DFT results

Within r2SCAN+rVV10, ordered K0.25Na0.75GaTe2 (space group No. 5) is found to have a crystallographic density Dx of 4.51 g/cc and a cohesive energy Ec of 2.99 eV per atom. Within DD-r2SCANH with spin-orbit coupling, BiBa2LiSe (space group No. 194) is found to have a difference between the lowest direct and fundamental band gaps (E_dir − Eg) in DD-r2SCANH of 0.69 eV.